- (Al, Cl)-codoped ZrO$_{2}$ in the antipolar Pbca structure (3.12% cation and 1.56% anion substitution, respectively), stress-free, one quasi-random Zr31AlO63Cl cell: DFT-PBEsol (remark: not checked against measurements) ΔE vs. Pca2_1 0.1 meV per formula unit
- P42/nmc-phase ZrO$_{2}$ whose cation sites are 3.12% Al and whose anion sites are 1.56% H, stress-free, one quasi-random Zr31AlO63H cell: DFT (LDA) (remark: the same calculation in r2SCAN+rVV10 missed its lab check) ΔE vs. Pca2_1 -1.9 meV per formula unit
- Cr-substituted Pbca Hf$_{0.5}$Zr$_{0.5}$O$_{2}$ (antipolar orthorhombic), Cr/(all cations) = 12.5%, compensating O vacancy site fraction = 3.12%, stress-free, one quasi-random Hf14Zr14Cr4O62 cell: DFT-PBEsol (remark: not checked against measurements) ΔE vs. Pca2_1 -2.9 meV per formula unit
- tetragonal (P42/nmc) HfO2 with Pr on 6.25% of the cation sites and compensating vacancies on 1.56% of the O sites, stress-free, one quasi-random Hf30Pr2O63 cell: DFT-r2SCAN (remark: the same calculation in r2SCAN+rVV10 missed its lab check; the tetragonal cell is distorted, and is tetragonal only on average) ΔE vs. Pca2_1 32.9 meV per formula unit
- antipolar Pbca phase of Hf$_{0.5}$Zr$_{0.5}$O$_{2}$ with Sc and Mo substituted on 12.5% and 6.25% of the cation sites, respectively, stress-free, one quasi-random Hf13Zr13Sc4Mo2O64 cell: r2SCAN+rVV10 (remark: not checked against measurements) ΔE vs. Pca2_1 -5.4 meV per formula unit
- antipolar orthorhombic (Pbca) HfO2 with Al on 6.25% of the cation sites and W on 3.12% of the cation sites, stress-free, one quasi-random Hf29Al2WO64 cell: DFT (LDA) (remark: not checked against measurements) ΔE vs. Pca2_1 -6.3 meV per formula unit
- antipolar Pbca phase of Hf$_{0.5}$Zr$_{0.5}$O$_{2}$ with Al and W substituted on 12.5% and 6.25% of the cation sites, respectively, stress-free, one quasi-random Hf13Zr13Al4W2O64 cell: r2SCAN+rVV10 (remark: not checked against measurements) ΔE vs. Pca2_1 27.3 meV per formula unit
- Sr-substituted Pbca Hf$_{0.75}$Zr$_{0.25}$O$_{2}$ (antipolar orthorhombic), Sr/(all cations) = 3.12%, compensating O vacancy site fraction = 1.56%, stress-free, one quasi-random Hf23Zr8SrO63 cell: DFT (LDA) (remark: not checked against measurements) ΔE vs. Pca2_1 -17.8 meV per formula unit
- monoclinic (P21/c) ZrO2 with Ca on 3.12% of the cation sites and Nb on 6.25% of the cation sites, stress-free, one quasi-random Zr29Nb2CaO64 cell: DFT-r2SCAN (remark: not checked against measurements) ΔE vs. Pca2_1 -46.6 meV per formula unit
- ZrO$_{2}$ in the tetragonal P42/nmc phase with 3.12% germanium and 3.12% tin substitution on the cation sublattice, stress-free, one quasi-random Zr30GeSnO64 cell: DFT-PBEsol (remark: the same calculation in r2SCAN+rVV10 missed its lab check) ΔE vs. Pca2_1 0.1 meV per formula unit
- tetragonal (P42/nmc) ZrO2 with Al on 12.5% of the cation sites and compensating vacancies on 3.12% of the O sites, with the dopants filling adjacent cation planes in turn, normal to the polar phase's b axis, stress-free, Zr28Al4O62 cell: DFT-r2SCAN (remark: the same calculation in r2SCAN+rVV10 missed its lab check; the polar phase is strongly distorted) ΔE vs. Pca2_1 -26.7 meV per formula unit
- (Sc, H)-codoped Hf$_{0.5}$Zr$_{0.5}$O$_{2}$ in the antipolar Pbca structure (6.25% cation and 3.12% anion substitution, respectively), stress-free, one quasi-random Hf15Zr15Sc2O62H2 cell: DFT (LDA) (remark: not checked against measurements) ΔE vs. Pca2_1 -11.6 meV per formula unit
- (Sc,P)-codoped HfO$_{2}$ in the non-polar Pbcn phase, with Sc on 9.38% and P on 9.38% of cation sites, stress-free, one quasi-random Hf26Sc3P3O64 cell: DFT-PBEsol (remark: not checked against measurements) ΔE vs. Pca2_1 43.9 meV per formula unit
- Eu-doped monoclinic HfO$_{2}$ (P21/c) with Eu on 18.8% of cation sites and charge-compensating vacancies on 4.69% of O sites, stress-free, one quasi-random Hf26Eu6O61 cell: DFT-r2SCAN (remark: not checked against measurements; the polar phase is strongly distorted; a more distorted form of the stress-free polar phase is lower) ΔE vs. Pca2_1 -42.7 meV per formula unit
- Sr-doped, O-deficient tetragonal Hf$_{0.25}$Zr$_{0.75}$O$_{2}$ (P42/nmc) with Sr on 6.25% of cation sites and compensating vacancies on 3.12% of O sites, stress-free, one quasi-random Zr23Hf7Sr2O62 cell: r2SCAN+rVV10 (remark: this method missed its lab check; the tetragonal cell is distorted, and is tetragonal only on average; nearer to cubic than to tetragonal) ΔE vs. Pca2_1 -28.0 meV per formula unit
- cation-anion co-doped m-Hf$_{0.5}$Zr$_{0.5}$O$_{2}$ (P21/c), La on 3.12% of cation sites, F on 1.56% of anion sites, stress-free, one quasi-random Zr16Hf15LaO63F cell: DFT (LDA) (remark: not checked against measurements) ΔE vs. Pca2_1 -35.8 meV per formula unit
- Eu-substituted Pbca Hf$_{0.5}$Zr$_{0.5}$O$_{2}$ (antipolar orthorhombic), Eu/(all cations) = 6.25%, compensating O vacancy site fraction = 1.56%, stress-free, one quasi-random Hf15Zr15Eu2O63 cell: r2SCAN+rVV10 (remark: not checked against measurements) ΔE vs. Pca2_1 -12.0 meV per formula unit
- dual cation-doped m-Hf$_{0.5}$Zr$_{0.5}$O$_{2}$ (P21/c) with La on 3.12% and Gd on 3.12% of cation sites and charge-compensating vacancies on 1.56% of O sites, stress-free, one quasi-random Hf15Zr15LaGdO63 cell: DFT-r2SCAN (remark: not checked against measurements) ΔE vs. Pca2_1 -35.5 meV per formula unit
- tetragonal (P42/nmc) ZrO2 with Ho on 18.8% of the cation sites and compensating vacancies on 4.69% of the O sites, stress-free, one quasi-random Zr26Ho6O61 cell: DFT-r2SCAN (remark: the same calculation in r2SCAN+rVV10 missed its lab check; the polar phase is strongly distorted; a more distorted form of the stress-free polar phase is lower; the tetragonal cell has distorted in this method; nearer to cubic than to tetragonal) ΔE vs. Pca2_1 -65.7 meV per formula unit
- ZrO$_{2}$ in the tetragonal P42/nmc phase with 3.12% gallium and 3.12% vanadium substitution on the cation sublattice, stress-free, one quasi-random Zr30GaVO64 cell: HSE06 on r2SCAN+rVV10 geometries (remark: the same calculation in r2SCAN+rVV10 missed its lab check) ΔE vs. Pca2_1 -4.3 meV per formula unit
- antipolar orthorhombic (Pbca) ZrO2 with Sr on 3.12% of the cation sites and Nb on 6.25% of the cation sites, stress-free, one quasi-random Zr29Nb2SrO64 cell: r2SCAN+rVV10 (remark: not checked against measurements) ΔE vs. Pca2_1 -14.7 meV per formula unit
- Hf$_{0.5}$Zr$_{0.5}$O$_{2}$:Sr,Nb (6.25 and 12.5 cat%, respectively) in the monoclinic P21/c phase, stress-free, one quasi-random Hf13Zr13Nb4Sr2O64 cell: HSE06 on r2SCAN+rVV10 geometries (remark: not checked against measurements) ΔE vs. Pca2_1 -73.1 meV per formula unit
- HfO$_{2}$:Sc,V (9.38 and 9.38 cat%, respectively) in the monoclinic P21/c phase, stress-free, one quasi-random Hf26Sc3V3O64 cell: DFT (LDA) (remark: not checked against measurements) ΔE vs. Pca2_1 -40.1 meV per formula unit
- (Si,Sn)-codoped HfO$_{2}$ in the non-polar Pbcn phase, with Si on 3.12% and Sn on 3.12% of cation sites, stress-free, one quasi-random Hf30SiSnO64 cell: r2SCAN+rVV10 (remark: not checked against measurements) ΔE vs. Pca2_1 32.4 meV per formula unit
- tetragonal (P42/nmc) ZrO2 with Y on 12.5% of the cation sites, Ge on 6.25% of the cation sites and compensating vacancies on 3.12% of the O sites, stress-free, one quasi-random Zr26Y4Ge2O62 cell: DFT-r2SCAN (remark: the same calculation in r2SCAN+rVV10 missed its lab check; the polar phase is strongly distorted) ΔE vs. Pca2_1 -45.5 meV per formula unit
- non-polar orthorhombic (Pbcn) HfO2 with N on 1.56% of the anion sites and F on 1.56% of the anion sites, stress-free, Hf32O62NF cell: DFT (LDA) (remark: not checked against measurements) ΔE vs. Pca2_1 131.6 meV per formula unit
- (Ba,Ta)-codoped ZrO$_{2}$ in the non-polar Pbcn phase, with Ba on 6.25% and Ta on 12.5% of cation sites, stress-free, one quasi-random Zr26Ta4Ba2O64 cell: r2SCAN+rVV10 (remark: not checked against measurements) ΔE vs. Pca2_1 17.1 meV per formula unit
- (Y, H)-codoped HfO$_{2}$ in the antipolar Pbca structure (3.12% cation and 1.56% anion substitution, respectively), stress-free, one quasi-random Hf31YO63H cell: DFT-r2SCAN (remark: not checked against measurements) ΔE vs. Pca2_1 -13.6 meV per formula unit
- antipolar orthorhombic (Pbca) ZrO2 with Gd on 12.5% of the cation sites and F on 6.25% of the anion sites, stress-free, one quasi-random Zr28Gd4O60F4 cell: HSE06 on r2SCAN+rVV10 geometries (remark: not checked against measurements) ΔE vs. Pca2_1 -5.5 meV per formula unit
- cation-anion co-doped m-ZrO$_{2}$ (P21/c), La on 6.25% of cation sites, H on 3.12% of anion sites, stress-free, one quasi-random Zr30La2O62H2 cell: DFT-r2SCAN (remark: not checked against measurements) ΔE vs. Pca2_1 -22.8 meV per formula unit
- P42/nmc-phase ZrO$_{2}$ whose cation sites are 3.12% La and whose anion sites are 1.56% H, stress-free, one quasi-random Zr31LaO63H cell: DFT (LDA) (remark: the same calculation in r2SCAN+rVV10 missed its lab check) ΔE vs. Pca2_1 14.7 meV per formula unit
- antipolar Pbca phase of ZrO$_{2}$ with La and Mo substituted on 12.5% and 6.25% of the cation sites, respectively, stress-free, one quasi-random Zr26La4Mo2O64 cell: DFT (LDA) (remark: not checked against measurements) ΔE vs. Pca2_1 0.4 meV per formula unit